DFT results

With r2SCAN+rVV10, we obtain for Cs₂Pb₂SeS₂ (C2/m) a mean Bader basin volume V_Bader of Cs of 37.6 Å^3, a mean Bader basin volume V_Bader of Pb of 29.3 Å^3, a mean Bader basin volume V_Bader of Se of 38.6 Å^3 and a mean Bader basin volume V_Bader of S of 35.8 Å^3.
Calculations on Mg16PdAl12 (R3m) with r²SCAN yield an electron occupation of the 4d subshell per palladium atom of 9.5, a mean energy of the filled palladium 4d states measured from the Fermi level of -3.59 eV, an electron occupation of the 3p subshell per aluminum atom of 3.0 and a mean energy of the filled aluminum 3p states measured from the Fermi level of -3.27 eV.
With r²SCAN, we obtain for EuFe₄Al₈ (I4/mmm) an E_form of -0.32 eV atom⁻¹.
Calculations on Li₂CrO₃ (C2/c) with r2SCAN+U shifted to the HSE06 gap yield a direct-transition absorption onset at α = 1 × 10⁴ cm⁻¹ of 3.63 eV, a theoretical E_onset − Eg of 0.11 eV, a direct-transition absorption onset at α = 10 × 10⁴ cm⁻¹ of 4.55 eV, a direct absorption coefficient at 589 nm of 0.00 per μm and a limiting efficiency of a 0.5-micrometre-thick solar cell based on the direct absorption spectrum of 0.7 %.